DFT results

With DFT-r2SCAN, we obtain for cubic In2O3 (space group Ia-3) in which Cl replaces 1.04% of the O atoms (4.8×10²⁰ cm⁻³) (periodic array of neutral dopants, at the undoped r2SCAN lattice) (remark: the same calculation in HSE06 missed its lab check) a change in the electron optical mass on including SOC (rigid bands of the undoped host filled with as many electrons) of 0.0 %. Calculations on GaP:Be (F-43m, N_Be = 3.9×10²⁰ cm⁻³, 1.56% of Ga sites) (periodic array of neutral dopants, at the undoped r2SCAN lattice) with DFT-r2SCAN (remark: the same calculation in HSE06 missed its lab check) yield a rigid-band optical mass change on switching on spin-orbit coupling (undoped host at the same hole concentration) of 7 %. Calculations on cubic BN (F-43m) doped with C on 3.12% of the N sites (2.7×10²¹ cm⁻³) (periodic array of neutral dopants, at the undoped r2SCAN lattice, site symmetry -43m) with DFT-r2SCAN (remark: the same calculation in HSE06 missed its lab check; another form is close in energy, and other methods may prefer it) yield a rigid-band optical mass change on switching on spin-orbit coupling (undoped host at the same hole concentration) of 1 %. With DFT-r2SCAN, we obtain for InP:Mn (F-43m, N_Mn = 6.1×10²⁰ cm⁻³, 3.12% of In sites) (periodic array of neutral dopants, at the undoped r2SCAN+rVV10 lattice, site symmetry -43m) (remark: the same calculation in HSE06 missed its lab check) a rigid-band optical mass change on switching on spin-orbit coupling (undoped host at the same hole concentration) of 7 %. With DFT-r2SCAN, we obtain for GaAlAs2 (P-4m2) with Si on 1.56% of the As sites (3.4×10²⁰ cm⁻³) (ordered alloy, periodic array of neutral dopants, at the undoped r2SCAN lattice) (remark: the same calculation in HSE06 missed its lab check) a rigid-band optical mass change on switching on spin-orbit coupling (undoped host at the same hole concentration) of 23 %. Calculations on CdTe (F-43m) with I on 6.25% of the Te sites (9.0×10²⁰ cm⁻³) (periodic array of neutral dopants, at the undoped r2SCAN+rVV10 lattice) with DFT-r2SCAN (remark: the same calculation in HSE06 missed its lab check) yield a change in the electron optical mass on including SOC (rigid bands of the undoped host filled with as many electrons) of 1 %. Calculations on InSb:Sn (F-43m, N_Sn = 4.5×10²⁰ cm⁻³, 3.12% of Sb sites) (periodic array of neutral dopants, at the undoped r2SCAN+rVV10 lattice) with DFT-r2SCAN (remark: the same calculation in HSE06 missed its lab check) yield a rigid-band optical mass change on switching on spin-orbit coupling (undoped host at the same hole concentration) of 25 %.